Calculated properties

We ran ωB97X-D3(BJ) on the reactant complex of the gas-phase protolysis MgCp2 + CH3OH → Mg(CH3O)Cp + CpH (total electron spin 0) and found that its distance between the Mg and C atoms whose bond is broken in the reaction is 2.30 Å, its Mayer bond order of the reaction's scissile Mg–C bond is 0.99, its distance between the H and O atoms whose bond is broken in the reaction is 0.99 Å, its Mayer bond order of the reaction's scissile H–O bond is 0.84, its r(Mg–O) for the bond made in the reaction is 2.03 Å and its Mayer bond order of the Mg–O bond formed in the reaction is 0.35.